DFT results

| compound | space group | system | functional | remark | only stable charge state q [e] |
|---|---|---|---|---|---|
| rhombohedral Bi2Te3 | R-3m | Y on Bi's site | r²SCAN+rVV10 with HSE06 band edges | this method missed its lab check | 0.00 |